DFT results

Q: What does hybrid DFT (HSE06) give for the V(N)–Ca(Al) complex in aluminum nitride (AlN) (charge +1, spin 1/2, about Cs symmetry, nucleus: N with 4 Al at 1.85 to 1.91 Å, 1.85 Å from the atom with the most spin, mean of 2 alike)?
A: The ¹⁴N isotropic hyperfine coupling constant is 8.01 MHz, the axial part b of the ¹⁴N hyperfine interaction (A∥ = a_iso + 2b) is 1.89 MHz, the quadrupolar coupling constant CQ for nitrogen-14 is 0.43 MHz, the η_EFG is 0.43, the spin density integrated over the atom's Voronoi cell is 0.036 electrons and the s contribution to the site's PAW-sphere spin magnetisation is 0.003 electrons.

Q: What does PBEsol on HSE06 geometries give for the N(B)–B(N) complex in hexagonal boron nitride (at the measured lattice, charge -1, spin 1/2, about C1 symmetry, nucleus: N with 2 B at 1.38 to 1.45 Å and 1 N at 1.42 Å, part of the defect, 2.61 Å from the atom with the most spin) (remark: this charge is never the stable one)?
A: The ¹⁴N isotropic hyperfine coupling constant is -1.39 MHz, the axial part b of the ¹⁴N hyperfine interaction (A∥ = a_iso + 2b) is 1.73 MHz, the quadrupolar coupling constant CQ for nitrogen-14 is 5.12 MHz and the spin density integrated over the atom's Voronoi cell is 0.034 electrons.

Task: estimate the hybrid DFT (HSE06) result for the V(Ga)–Sn(Ga) complex in gallium nitride (GaN) (charge 0, spin 1, about Cs symmetry, nucleus: N with 2 Ga at 1.88 Å and 1 Sn at 1.98 Å, 3.39 Å from the atom with the most spin).
Answer: ¹⁴N isotropic hyperfine coupling constant 2.94 MHz, axial part b of the ¹⁴N hyperfine interaction (A∥ = a_iso + 2b) 0.85 MHz, quadrupolar coupling constant CQ for nitrogen-14 -2.44 MHz, η_EFG 0.61, spin density integrated over the atom's Voronoi cell 0.034 electrons and s contribution to the site's PAW-sphere spin magnetisation 0.002 electrons